Simulation summary

Q: What does r2SCAN shifted to the HSE06 gap give for Cs2BaNpO5 (Immm)?
A: The static index of refraction (electronic only) is 1.89, the optical permittivity ε_opt is 3.56, the optical constant n at 589 nm is 1.92, the long-wavelength birefringence is 0.048, the birefringence Δn at 589 nm is 0.050 and the Abbe number Vd is 35.

Q: What does r2SCAN+rVV10 shifted to the HSE06 gap give for K₃ScNp₂Te₆ (#12)?
A: The static index of refraction (electronic only) is 2.59, the optical permittivity ε_opt is 6.69, the optical constant n at 589 nm is 3.23, the long-wavelength birefringence is 0.363, the birefringence Δn at 589 nm is 1.085 and the photon energy at which the direct absorption coefficient reaches 1 μm⁻¹ is 1.84 eV.